{"compound": "ferroelectric TaLiO3", "system": "B_Li, 1 in 8", "method": "DFT (PBEsol)", "energy of substitution [eV]": 3.97}
{"compound": "GeSi3C3Sn", "space_group": "C2, No. 5", "system": "B_C (site 4 of 4), 1 in 12", "method": "MACE-MPA-0 (machine-learned potential)", "energy of substitution [eV]": 0.16}
{"compound": "orthorhombic InAgS2", "method": "PET-MAD-S 1.6 (machine-learned potential)", "ΔEf [eV atom⁻¹]": -0.59}
{"compound": "Al3CrHf3Ge2", "space_group": "P31m, No. 157", "system": "V_Al^×, 27-atom cell", "method": "PBEsol+DMFT", "largest long-lived d-shell local moment in the paramagnetic state [Bohr magnetons]": 1.346, "maximum instantaneous local moment of a d shell [Bohr magnetons]": 2.390}
{"compound": "ZnSnS2", "space_group": "Cm, No. 8", "system": "freestanding sheet, 2 layers", "method": "HSE06+D3", "calculated direct band gap [eV]": 2.977}
{"compound": "Fr2AsOF5(100) surface", "space_group": "I4mm, No. 107", "system": "6.4 Å film", "method": "r2SCAN meta-GGA", "IP [eV]": 6.04}
{"compound": "Zn3Se2Te(010) surface", "space_group": "Cc, No. 9", "system": "12.3 Å film", "method": "DFT (PBEsol)", "surface energy γ [J/m2]": 0.35}
{"compound": "TiHfS3Se", "space_group": "P-1, No. 2", "system": "Zr_Hf (site 1 of 2), 1 in 4", "method": "r2SCAN0", "remark": "doubtful: the cells may differ in a second way, such as a distortion that only some of them made, so their differences needn't come from the stated change", "calculated widest DOS gap near the Fermi level EF [eV]": 1.586, "calculated HOMO-LUMO gap [eV]": 1.586}
{"compound": "Bi2Te3-type In2Te3", "space_group": "R-3m, No. 166", "system": "Ga_In, 1 in 14", "method": "rVV10", "energy of substitution [eV]": 0.24}
{"compound": "NpOSe", "space_group": "P4/nmm, No. 129", "system": "V_Se^×, 24-atom cell, from the pure elements", "method": "DFT (PBEsol)", "E_f [eV]": 1.96}
{"compound": "AgIrBa2N", "space_group": "P4/mmm, No. 123", "system": "B_N, 1 in 6", "method": "HSE06 hybrid DFT", "N(E) within ~0.4 eV of EF [states/eV per atom]": 0.334}
{"compound": "ScBiTe3", "space_group": "R3m, No. 160", "method": "r2SCAN meta-GGA", "remark": "doubtful: it includes the strain energy of another functional's geometry", "ΔEf [eV atom⁻¹]": -0.40}
{"compound": "AlMn", "space_group": "Pm-3m, No. 221", "method": "DFT (PBEsol)", "remark": "doubtful", "net spin magnetic moment per cell [Bohr magnetons]": 29.55}
{"compound": "Zn4CuPd3Sr2", "space_group": "P-4m2, No. 115", "system": "Al_Zn (site 1 of 3), 25% Al", "method": "v2-sregTM", "N(E) within ~0.4 eV of EF [states/eV per atom]": 0.426}
{"compound": "AlAg4(110) surface", "space_group": "I4/m, No. 87", "system": "4.5 Å film", "method": "DFT (PBEsol)", "E_vac − EF [eV]": 4.14}
{"compound": "AlGa4AsSb4", "space_group": "Cm, No. 8", "method": "r2SCAN+D3(BJ)-ATM+SOC", "conduction-band effective mass [m_0]": 0.03}
{"compound": "AlMg4Ca5", "space_group": "P4/mmm, No. 123", "system": "V_Ca^× (site 1 of 3), 40-atom cell", "method": "r2SCAN meta-GGA", "average nearest-neighbor outward relaxation at the defect site [Å]": -0.452, "largest host-atom relaxation distance [Å]": 0.459}
{"compound": "FeGeO3 clinopyroxene", "method": "EV93", "net magnetization [μB per atom]": 0.80}
{"compound": "Mn3Nb6O11", "space_group": "P-3m1, No. 164", "system": "V_Mn^× (6-fold site), 40-atom cell", "method": "DFT (PBEsol)", "remark": "not the ground state", "net spin magnetic moment per cell [Bohr magnetons]": 23, "largest local magnetic moment (spin contribution) [Bohr magnetons]": 4.167}
{"compound": "ScGaO3", "space_group": "R3c, No. 161", "method": "MACE-MPA-0 (machine-learned potential)", "polycrystalline shear modulus in the Voigt-Reuss-Hill approximation [GPa]": 75.16, "VRH-averaged elastic modulus E [GPa]": 196.3, "C11 [GPa]": 303.6, "C12 [GPa]": 149.8, "C13 [GPa]": 99.68, "C33 [GPa]": 237.5}
{"compound": "Zn2SiO4-II", "system": "Cr_Zn, 1 in 12", "method": "HSE06 hybrid DFT", "calculated widest DOS gap near the Fermi level EF [eV]": 2.308, "calculated HOMO-LUMO gap [eV]": 2.308, "net spin magnetic moment per cell [Bohr magnetons]": 4, "largest local magnetic moment (spin contribution) [Bohr magnetons]": 3.284, "observed": "undoped Zn2SiO4 (willemite, R-3): band gap 5.4 eV"}
{"compound": "Mn23C6", "space_group": "Fm-3m, No. 225", "method": "r2SCAN meta-GGA", "remark": "doubtful", "N(E) within ~0.4 eV of EF [states/eV per atom]": 0.751, "spin polarization near the Fermi level [%]": -3.40, "largest local magnetic moment (spin contribution) [Bohr magnetons]": 3.126}
{"compound": "CoCa2Si2O7", "space_group": "P-42_1m, No. 113", "system": "Al_Co, 1 in 4", "method": "r2SCAN meta-GGA", "net spin magnetic moment per cell [Bohr magnetons]": 8, "largest local magnetic moment (spin contribution) [Bohr magnetons]": 2.473}
{"compound": "BiGaCdTe", "space_group": "R3m, No. 160", "method": "DFT (PBEsol)", "N(E) within ~0.4 eV of EF [states/eV per atom]": 0.066}